CrHfAs2 in P-3m1 by r2SCAN+rVV10 -> density of states N(E) averaged over approximately E_F ± 0.4 eV 0.415 states/eV per atom, largest local magnetic moment (spin contribution) 3.161 μB
(100)-oriented La4CoBi2 surface in I4/mmm, 7.4 Å film by HISS -> density of states N(E) averaged over approximately E_F ± 0.2 eV 0.677 states/eV per atom
Sc2ZnAl3 in Pmm2, neutral scandium vacancy (V_Sc) (next to 10 Al, 2 Sc and 2 Zn), 36-atom cell, from the pure elements by LDA (remark: doubtful: it includes the strain energy of another functional's geometry) -> formation energy 3.07 eV
YRuIrSi2 in I-4m2, neutral yttrium vacancy (V_Y), 25-atom cell by r2SCAN+D3(BJ) -> density of states N(E) averaged over approximately E_F ± 0.4 eV 0.375 states/eV per atom
Zn3P2O8 in P-1 by DD-r2SCANH -> computed electronic band gap 7.18 eV
Cu2ZnO4 in R3m by PBEsol+DMFT -> largest paramagnetic-state d-shell local moment at long times 0.345 μB, largest instantaneous d-shell moment m_inst 0.994 μB
ordered Mg0.5Cd0.5S0.5Te0.5 in Pmm2 by r2SCAN -> lattice parameter a 4.351 Å, b 4.373 Å, c 6.063 Å
LaIrZn in Pnma, neutral zinc vacancy (V_Zn), 24-atom cell, from the pure elements by PBEsol -> formation energy 1.55 eV
V5Ru2Fe in I4/mmm by PBEsol -> lowest zone-center optical phonon frequency (negative if imaginary) 177.0 cm⁻¹
BaScIrO6 in P312 by r2SCAN+rVV10 -> E_f -2.11 eV per atom
Cs2AsF5 in I4mm by PBEsol -> E_f -2.51 eV per atom
CdIn2SnAs3P in Cm by PBEsol -> polycrystalline shear modulus in the Voigt-Reuss-Hill approximation 26.41 GPa, modulus of elasticity (Hill average) 68.72 GPa, highest zone-center phonon frequency of the computed cell 310.8 cm⁻¹, mixing energy relative to CdIn2SnAs4 and CdIn2SnP4 in the I-42m structure 2.403 meV/atom, Poisson's ratio from the Hill-averaged bulk and shear moduli 0.301, longitudinal acoustic velocity (polycrystalline average) 4.133 km s⁻¹
YScCu2O2Se2 in P4mm by r2SCAN -> volume 15.6 Å³/atom
Mg5Pd in P31m, neutral magnesium vacancy (V_Mg) (next to 10 Mg and 2 Pd), 72-atom cell, Mg-rich by PBEsol -> formation energy 0.82 eV
Mg2CoSn in P63/mmc, (11-20) surface, 8.8 Å film by HSE06 -> E_vac − E_F 4.16 eV
Rb2N3I in P4/mbm, tellurium-for-iodine substitution (Te_I), 1 in 8 by TPSSh -> computed max. energy gap near E_F 3.024 eV, computed E_LUMO − E_HOMO 1.137 eV, total spin magnetic moment of the cell 1 μB
(100)-oriented NaAgN2O4 surface in Fdd2, 3.8 Å film by PBEsol -> surface energy 0.11 J m⁻²
(010)-oriented ordered Cd0.5Zn0.5O surface in Cmc21, 12.6 Å film by HSE06 -> electron affinity χ 4.77 eV
Sr7In3O2 in P2/m, iron-for-indium substitution (Fe_In) (next to 2 In and 10 Sr), 1 in 6 by r2SCAN -> substitutional energy 2.95 eV
Ba8Pt3Pd2 in C2/m, neutral Pd vacancy, 26-atom cell, from the pure elements by HSE06 (remark: doubtful: it includes the strain energy of another functional's geometry) -> formation energy 0.87 eV
LaMnIn5 in P4/mmm, Hg substituting for In (12-fold site), 1 in 20 by WC (remark: doubtful: it includes the strain energy of another functional's geometry) -> substitutional energy -0.29 eV
FeGe5N6O3 in P1, far pair by PBE0 -> computed max. energy gap near E_F 1.692 eV, computed E_LUMO − E_HOMO 1.588 eV, total spin magnetic moment of the cell 8 μB, largest local magnetic moment (spin contribution) 3.717 μB
CaPb3Ag4Bi4 in Cm by HSE06 -> density of states N(E) averaged over approximately E_F ± 0.4 eV 0.196 states/eV per atom
(110)-oriented Sc5Ru4Ga surface in P4/mmm, 9.1 Å film by LDA -> density of states N(E) averaged over approximately E_F ± 0.2 eV 0.817 states/eV per atom